reaction [Zr(OH)$_{4}$(H$_{2}$O)$_{2}$] + C$_{5}$H$_{2}$F$_{6}$O$_{2}$ ⇌ [Zr(C$_{5}$HF$_{6}$O$_{2}$)(OH)$_{3}$(H$_{2}$O)] + 2 H$_{2}$O in aqueous solution, ligand, in any protonation state: hexafluoroacetylacetonate by PBE0-D3(BJ)/SMD//B3LYP-D4 with 12 explicit outer waters (remark: not checked against measurements, and ωB97M-V/SMD's mean absolute error on binding constants is 2.5 log units) → log10 of the equilibrium constant at 25 °C 11.0
aqueous ligand exchange reaction [Ge(OH)$_{6}$]²⁻ + C$_{9}$H$_{7}$NO → [Ge(C$_{9}$H$_{6}$NO)(OH)$_{5}$]²⁻ + H$_{2}$O, ligand, in any protonation state: 8-hydroxyquinolinate by r2SCAN-D4/SMD//B3LYP-D4 with no outer waters (remark: not checked against measurements, and ωB97M-V/SMD's mean absolute error on binding constants is 9.3 log units) → log10 of the equilibrium constant at 25 °C 0.4
equilibrium in water between reactants [VO(H$_{3}$SiO$_{4}$)(OH)(H$_{2}$O)$_{3}$]⁺ + H$_{4}$SiO$_{4}$ and products [VO(H$_{3}$SiO$_{4}$)$_{2}$(H$_{2}$O)$_{3}$]⁺ + H$_{2}$O, ligand, in any protonation state: silicate by ωB97M-V/SMD//B3LYP-D4 with 12 explicit outer waters (remark: not checked against measurements, and ωB97M-V/SMD's mean absolute error on binding constants is 2.5 log units) → log10 of the equilibrium constant at 25 °C 0.1, standard Gibbs energy of reaction at 25 °C -0.5 kJ/mol
aqueous-phase ligand exchange between [Hf(OH)$_{4}$(H$_{2}$O)$_{2}$] and C$_{6}$H$_{6}$O$_{3}$ yielding [Hf(C$_{6}$H$_{5}$O$_{3}$)(OH)$_{3}$(H$_{2}$O)$_{2}$] + H$_{2}$O, ligand, in any protonation state: maltolate by PBE0-D3(BJ)/SMD//B3LYP-D4 with 12 explicit outer waters (remark: not checked against measurements, and ωB97M-V/SMD's mean absolute error on binding constants is 2.5 log units) → log10 of the equilibrium constant at 25 °C 7.8